[DFT (PBE)] trigonal ordered Hg0.5Zn0.5Se (No. 156), ordered P3m1 structure with 25% unlike-atom pairs: cell parameter a = 4.231 Å, c-axis lattice parameter = 13.99 Å, mass per unit volume = 6.491 g/cm³, mean nearest-neighbour (NN) spacing = 2.564 Å
[DFT (PBEsol)] monoclinic In2Ga3AlAs6 (No. 8), biaxially strained by +1.5% in the (001) plane: cell parameter a = 15.46 Å, lattice parameter b = 4.152 Å, c-axis lattice parameter = 9.677 Å, mass per unit volume = 5.092 g/cm³, mean nearest-neighbour (NN) spacing = 2.491 Å, smallest first-neighbour distance of indium = 2.589 Å